Simulation summary

Within GGA-PBEsol, Fe3Si [Pm-3n, No. 223] is found to have an a-axis lattice constant of 4.439 angstrom, a density of 7.425 g/cm³, a mean distance to the closest neighbouring atom of 2.285 angstrom and an average distance from Si to its 12 nearest neighbors of 2.482 angstrom. In experiments on Fe3Si (Fm-3m), the density is 7.191 g/cm³ (single crystal, 293 K).
Within MACE-MPA-0 (machine-learned potential), Fe3Pt3Ti2 [Pmmm, No. 47] is found to have a compression modulus of 201 GPa.
Within PET-MAD-S 1.6 (machine-learned potential), Re2S2SeTe [P-4m2, No. 115] (2:2 superlattice) is found to have an isotropic shear modulus μ (Hill approximation) of 47.73 GPa, an E_Hill of 121.0 GPa, a polycrystalline Poisson's ratio ν (Hill average) of 0.267, an aggregate compressional wave velocity V_P of 4.116 km/s, a transverse sound velocity v_t of the polycrystalline aggregate of 2.320 km/s and a θ_D from elastic constants of 282.8 K.
Within r²SCAN, Ag2HgPd4Zn [Pmmm, No. 47] (3:3 superlattice) is found to have a ΔH_f of -0.26 eV atom⁻¹.
Within GGA-PBEsol, SrCaTi2O6 [P4/mmm] (2 + 2 superlattice) (remark: doubtful: two programs disagree under PBEsol) is found to have an imaginary refractive index (193 nm) of 0.972.
CMoNNb [P-6m2, No. 187] (4:4 superlattice) was studied in r²SCAN, where its ΔH_f equals -0.52 eV atom⁻¹.
Within GGA-PBEsol, Au2Ce2GeSi [P3m1, No. 156] (1:1 superlattice) is found to have a max. atomic spin moment m_s of 0.728 μB.
Within r²SCAN, Al2LaO6Y [P4/mmm, No. 123] (2:2 superlattice) is found to have a theoretical band gap of 3.61 eV.
Within GGA-PBEsol, GeMn2Pd4Si [Amm2, No. 38] (1:1 superlattice) is found to have a ΔH_f of -0.39 eV atom⁻¹.
Within DFT-LDA, CsCl-type RuSi [Pm-3m, No. 221] is found to have a N(E) within ~0.4 eV of E_F of 0.155 states/eV per atom.
Within vdW-DF, CFe2 [Pnnm, No. 58] (remark: doubtful: it includes the strain energy of another functional's geometry) is found to have a ΔH_f of 0.10 eV atom⁻¹. In the lab, CFe2 (phase not stated) shows a formation enthalpy of 4.93 kcal/mol, or 0.0713 eV/atom (298 K).
Within GGA-PBEsol, Sc2SeSi [Cmcm, No. 63] is found to have a ΔH_f of -1.32 eV atom⁻¹.
Within r²SCAN, SrCaAgMg [Pm] (1 + 1 superlattice) is found to have an average distance from Sr to its 7 nearest neighbors of 3.470 angstrom and an average distance from Ca to its 7 nearest neighbors of 3.424 angstrom.
Within GGA-PBEsol, BaO2Zn [R-3m, No. 166] is found to have a ΔH_f of -1.99 eV atom⁻¹.
Within DFT-LDA, WPd4 [I4/m] is found to have a theoretical band gap of 0.00 eV.
An ultrathin sheet of AlGaSSe (double layer, interlayer rotation 180°, Se–Se eclipsed across the interface) was studied in r2SCAN+D3(BJ), where its interlayer binding energy of the bilayer equals 0.253 J/m^2.